Computed values

4H-aluminum nitride, N interstitial (N_i), defect formation energy minimized over growth conditions | r2SCAN with HSE06 band edges (remark: further charges may be stable) | E_f(q = +3, EF = E_VBM): 2.70 eV | E_f(q = +2, EF = E_VBM): 2.87 eV | E_f(q = +1, EF = E_VBM): 3.53 eV | E_f(q = 0, EF = E_VBM): 5.84 eV | E_f(q = -1, EF = E_VBM): 8.62 eV | E_f(q = -3, EF = E_VBM): 19.33 eV
HfZrO4 (P21), Ga on Zr's site, in the growth that favours it most | r2SCAN with HSE06 band edges (remark: further charges may be stable) | E_f(q = +1, EF = E_VBM): 1.39 eV | E_f(q = 0, EF = E_VBM): 2.56 eV | E_f(q = -1, EF = E_VBM): 3.48 eV
Hf2ON2 (P1), interstitial Hf, in the growth that favours it most | r2SCAN with HSE06 band edges (remark: further charges may be stable) | E_f(q = +4, EF = E_VBM): -2.00 eV | E_f(q = +3, EF = E_VBM): -0.34 eV | E_f(q = +2, EF = E_VBM): 1.59 eV | E_f(q = +1, EF = E_VBM): 4.22 eV | E_f(q = 0, EF = E_VBM): 6.97 eV | E_f(q = -1, EF = E_VBM): 10.05 eV
1T-TiS2 (P-3m1), Nb on Ti's site, in the growth that favours it most | r2SCAN+rVV10 with HSE06 band edges | E_f(q = +1, EF = E_VBM): -0.02 eV | E_f(q = 0, EF = E_VBM): 0.33 eV